formula & case & functional & remark & result \\
\hline
Mn substituting for Ni at the coincidence interface of NiAl(110) with N-terminated wurtzite AlN(000$\bar{1}$) & 0.93 nm² of interface per solute atom, surface cell ratio 8:11, relative rotation 12.4°, residual AlN strain 3.7% / -2.7% & DFT (r2SCAN) & not checked against measurements; an idealized interface, with no sites tried inside the AlN; the conductor would break within itself first & E$_{FS}$^seg, bulk NiAl substitutional site to NiAl fracture surface (negative if bound) -1.57 eV \\
Cu-for-Al substitution at the coincidence-type interphase boundary between (110)-oriented NiAl and (0001)-oriented Ru & A = 0.93 nm² per solute, coincidence lattice of 8:15 surface meshes, azimuthal rotation 30°, Ru strained by -0.2% and -2.2% & DFT (r2SCAN) & not checked against measurements; an idealized interface, with no sites tried inside the Ru; the conductor would break within itself first & E$_{FS}$^seg, bulk NiAl substitutional site to NiAl fracture surface (negative if bound) 0.10 eV \\
Ti substituting for Ni at the coincidence interface of NiAl(110) with Si-terminated 3C-SiC(111) & one solute atom per 1.16 nm², matched at 10:14 surface cells, rotated by 10.9°, SiC strained by 1.4% and -0.6% & DFT (r2SCAN) & not checked against measurements; an idealized interface, with no sites tried inside the SiC; includes a transfer of charge that parted faces wouldn't have & energy of segregation to the SiC free surface created by fracture, from a substitutional site in bulk NiAl (negative if exothermic) -1.11 eV \\